Relaxed structures from a DFT study of the gas-phase protolysis SiCl(CH3)3 + CH3SH → SiCl(CH3)2(SCH3) + CH4

They can include metastable forms and fragments. Learned potentials proposed many of the starting structures.

A free molecule (3 C, 1 Cl, 9 H, 1 S and 1 Si atoms, singlet), relaxed in ωB97X-D3(BJ):
15
pbc="F F F"
C 1.349 -1.176 -1.783
H 1.481 -1.58 -2.795
H 1.36 -2.008 -1.066
H 2.173 -0.484 -1.566
S -0.242 -0.306 -1.759
Si -0.166 0.545 0.175
C -1.689 1.584 0.377
H -1.681 2.085 1.357
H -2.592 0.957 0.312
H -1.74 2.354 -0.406
C 0.032 -0.738 1.503
H 0.954 -1.321 1.36
H 0.088 -0.255 2.492
H -0.825 -1.429 1.493
Cl 1.499 1.773 0.306
